Simulation summary

Formula & Space group & Case & Theory & Theoretical VBM–CBM gap [eV] \\
\hline
Si3GeO8 & R-3 & +1.5% biaxial strain in the (0001) plane & GGA-PBEsol & 2.40 \\
normal spinel MgAl₂O₄ & - & at 1.5 GPa & HSE06@PBE & 7.16 \\
HfSi₅N₈ & Pm & ε_biax = +3.6% in the (001) plane & GFN1-xTB (tight binding) & 1.78 \\
MgSc₆HfO₁₂ & C2 & ε_biax = -1.5% in the (001) plane & r²SCAN & 4.31 \\